Computed values

r2SCAN meta-GGA run on interstitial hydrogen in amorphous InGaZnO4 quenched at 3 K/ps, 168-atom cell, configuration 2, Fermi energy at the conduction band edge, ½H2 reference (remark: a learned potential made the glass; not checked against measurements) finished: formation energy at the most stable site in charge state +1 = -1.14 eV, E_form at the most stable site (q = -1, hydride only for q = -1) = 1.09 eV, E_form at the most stable site (OH beside 2 trapped e⁻, q = -1) = 0.67 eV